Computed values

LAK + Boltzmann transport with a constant mean free path gives Sc3RuC4 in C2/m (r2SCAN structure, axes b < c < a) (remark: the same calculation in r2SCAN missed its lab check; the mean Hall coefficient's sign depends on the scattering that is assumed; so anisotropic that a polycrystal's value can lie far from the mean) a directional mean of the ordinary Hall coefficient for ω_cτ ≪ 1 at 295 K (R_H < 0 for electrons) of -1.27 ×10⁻¹⁰ m³/C.
r²SCAN + Boltzmann transport with a constant relaxation time gives Pb2P3O10 in Cm (r2SCAN structure, axes c < a < b) (remark: this method missed its lab check on Hall coefficients for a constant mean free path; a component's sign depends on the scattering that is assumed; so anisotropic that a polycrystal's value can lie far from the mean) a directional mean of the ordinary Hall coefficient for ω_cτ ≪ 1 at 295 K (R_H < 0 for electrons) of 3.71 ×10⁻¹⁰ m³/C.
LAK + Boltzmann transport with a constant relaxation time gives Rh3Te2 in Cmcm (r2SCAN structure, axes a < c < b) (remark: the same calculation in r2SCAN missed its lab check on Hall coefficients for a constant mean free path; the mean Hall coefficient's sign depends on the scattering that is assumed; so anisotropic that a polycrystal's value can lie far from the mean) an ordinary low-field Hall coefficient R_H for B ∥ a at 295 K (negative for electrons) of -4.02 ×10⁻¹⁰ m³/C, an ordinary Hall coefficient for B ∥ b and ω_cτ ≪ 1 at 295 K (R_H < 0 for electrons) of 2.71 ×10⁻¹⁰ m³/C, a 295 K low-field ordinary Hall coefficient (B along c, electrons negative, holes positive) of 1.80 ×10⁻¹⁰ m³/C and a directional mean of the ordinary Hall coefficient for ω_cτ ≪ 1 at 295 K (R_H < 0 for electrons) of 0.164 ×10⁻¹⁰ m³/C.
r²SCAN+SOC + Boltzmann transport with a constant relaxation time predicts that LaAuCd in P-62m (r2SCAN structure) (remark: the same calculation in r2SCAN missed its lab check on Hall coefficients for a constant mean free path; a component's sign depends on the scattering that is assumed) has an ordinary low-field Hall coefficient R_H for B ∥ a at 295 K (negative for electrons) of 1.86 ×10⁻¹⁰ m³/C, a 295 K low-field ordinary Hall coefficient (B along c, electrons negative, holes positive) of 8.56 ×10⁻¹⁰ m³/C and a directional mean of the ordinary Hall coefficient for ω_cτ ≪ 1 at 295 K (R_H < 0 for electrons) of 4.09 ×10⁻¹⁰ m³/C.
PBEsol + Boltzmann transport with a constant relaxation time gives Au2PbP2 in Cmcm (r2SCAN structure, axes a < c < b) (remark: the same calculation in r2SCAN missed its lab check on Hall coefficients for a constant mean free path) an ordinary low-field Hall coefficient R_H for B ∥ a at 295 K (negative for electrons) of 3.85 ×10⁻¹⁰ m³/C, an ordinary Hall coefficient for B ∥ b and ω_cτ ≪ 1 at 295 K (R_H < 0 for electrons) of -1.66 ×10⁻¹⁰ m³/C, a 295 K low-field ordinary Hall coefficient (B along c, electrons negative, holes positive) of 0.417 ×10⁻¹⁰ m³/C and a directional mean of the ordinary Hall coefficient for ω_cτ ≪ 1 at 295 K (R_H < 0 for electrons) of 0.869 ×10⁻¹⁰ m³/C.
HSE06 + Boltzmann transport with a constant mean free path gives Nb3Al2C in P4_132 (r2SCAN structure) (remark: the same calculation in r2SCAN missed its lab check) an ordinary Hall coefficient R_0 in the weak-field limit at 295 K (negative for electron-like carriers) of -14.5 ×10⁻¹⁰ m³/C.
r²SCAN+SOC + Boltzmann transport with a constant mean free path gives SnNb3S6 in P63/mcm (r2SCAN structure) (remark: the same calculation in r2SCAN missed its lab check; so anisotropic that a polycrystal's value can lie far from the mean; numerically unsure, as it hardly conducts in one direction) an ordinary low-field Hall coefficient R_H for B ∥ a at 295 K (negative for electrons) of 16.2 ×10⁻¹⁰ m³/C, a 295 K low-field ordinary Hall coefficient (B along c, electrons negative, holes positive) of 15.9 ×10⁻¹⁰ m³/C and a directional mean of the ordinary Hall coefficient for ω_cτ ≪ 1 at 295 K (R_H < 0 for electrons) of 16.1 ×10⁻¹⁰ m³/C.
r²SCAN+SOC + Boltzmann transport with a constant mean free path gives LiMg2Tl in Fm-3m (r2SCAN structure) (remark: the same calculation in r2SCAN missed its lab check; the lattice has imaginary phonons at 295 K in one or more functionals) an ordinary Hall coefficient R_0 in the weak-field limit at 295 K (negative for electron-like carriers) of -2.75 ×10⁻¹⁰ m³/C.